Calculated properties

LAK with a full core hole on r2SCAN geometries run on amorphous InGaZnO4 of low density (4.75 g/cm³), O atom (neighbours Zn at 2.05 Å (which has 4 O), In at 2.17 Å (5 O), In at 2.19 Å (3 O), In at 2.30 Å (6 O); 2.94 Å from the defect) at an O vacancy (charge 0; the missing O was bonded to 2 In and 1 Zn; nearest metals In at 1.8 Å, Zn at 2.2 Å, In at 2.5 Å, Ga at 3.3 Å and In at 3.6 Å) (remark: such values missed their lab check; a learned potential made the glass; includes a lasting rearrangement of the glass) finished: O K-edge absorption onset shift relative to the same atom without the defect = -0.24 eV, shift in the center of gravity of the O K-edge absorption relative to the same atom without the defect = -0.02 eV